* cleavage of adsorbed OH into coadsorbed H and O on an Ir(111) surface with a preexisting O coverage of 9.7 nm⁻², periodic surface cell of 1.03 square nanometres: optB88-vdW//rev-vdW-DF2 (remark: the same calculation in rev-vdW-DF2 missed its lab check on clean surfaces' barriers; the barrier may be too high, as the path starts above the reactants' lowest state; the layer rearranges into a higher form than its reference, and a lower one may exist; the search may have missed a lower arrangement of the layer) ΔE_TS relative to the clean surface (gas-phase reference for both) 1.29 eV
* the reaction Mo((CH3)3CN)2(N(CH3)2)2* + O* → Mo((CH3)3CN)2(CH3NCH2)(N(CH3)2)* + OH* on Mo(110) precovered with 4.6 O per nm², 1.75 nm² cell: RPBE//rev-vdW-DF2 (remark: the clean surface's cell may differ in width) ΔE_TS relative to the clean surface (gas-phase reference for both) 1.20 eV
* the reaction Mo(N(CH3)2)4* → Mo(N(CH3)2)3* + N(CH3)2* on Si-terminated tetragonal MoSi2(112) precovered with 3.6 N(CH3)2 per nm², 1.65 nm² cell: optB88-vdW//rev-vdW-DF2 (remark: the same calculation in rev-vdW-DF2 missed its lab check on clean surfaces' barriers; the clean surface's value is doubtful; DFT didn't follow the whole path; it binds differently on the clean surface) ΔE_TS relative to the clean surface (gas-phase reference for both) 2.72 eV
* reaction Ru(dmbd)(CO)3* → Ru(CO)3* + dmbd* on Ru(0001) precovered with 7.5 H per nm², 1.59 nm² cell, dmbd: 2,3-dimethylbutadiene: optB88-vdW//rev-vdW-DF2 (remark: the same calculation in rev-vdW-DF2 missed its lab check on clean surfaces' barriers; the clean surface's value is doubtful; DFT didn't follow the whole path) ΔE_TS relative to the clean surface (gas-phase reference for both) 0.35 eV